DFT results

| formula | space group | system | functional | result |
|---|---|---|---|---|
| orthorhombic SrZrO3 | No. 62 | -0.75% [010] uniaxial strain | rev-vdW-DF2 | energy relative to the unstrained cell 0.645 meV/atom; uniaxial stress, positive in tension -1.946 GPa |
| trigonal Ge5Si | No. 156 | -2% isotropic strain within the (0001) plane | PET-MAD-S 1.6 (machine-learned potential) | energy relative to the unstrained cell 8.991 meV/atom; mean in-plane stress, positive in tension -3.321 GPa |
| InGaAlP3 | P3m1 | +2.4% shear strain between [1-100] and [0001] | GFN1-xTB (tight binding) | energy relative to the unstrained cell 1.202 meV/atom; shear stress 0.701 GPa |
| orthorhombic SnSiO4 | No. 65 | +1.5% equibiaxial strain in (010), other strain components zero | rigid-ion Morse (force field) | energy relative to the unstrained cell 9.786 meV/atom; mean in-plane stress, positive in tension 9.987 GPa |
| rhombohedral Li2TaNbO6 | No. 148 | applied [11-20]–[1-100] shear of +2.25% | MACE-MPA-0 (machine-learned potential) | energy relative to the unstrained cell 1.830 meV/atom; shear stress 2.365 GPa |
| rhombohedral Mg2TiGeO6 | No. 146 | -3% isotropic strain within the (0001) plane | LDA | energy relative to the unstrained cell 25.56 meV/atom; mean in-plane stress, positive in tension -14.08 GPa |
| Hg2SSe | P3m1 | -1% biaxial strain in the (0001) plane | WC | energy relative to the unstrained cell 1.361 meV/atom; mean in-plane stress, positive in tension -0.792 GPa |
| monoclinic Ru2GeSi | No. 4 | +1.5% [010] uniaxial strain | PET-OMat-S (machine-learned potential) | energy relative to the unstrained cell 1.199 meV/atom; uniaxial stress, positive in tension 1.846 GPa |